We ran a mean-field microkinetic model on r2SCAN+rVV10//rev-vdW-DF2 (worse than guessing on published processes) on thermal ALD of tungsten films on W(110) from WCl5, with CH3OH as the second reactant (doses: 10 Pa for 2 s then 100 Pa for 10 s, with 5 s purges) (remark: this model missed its lab check; saturation is unsure, as dense layers rebuild the surface; no growth of W; that may be false, as this functional puts deposition too far uphill) and found that its net W growth per cycle (100 °C) is 0.00 atoms/nm².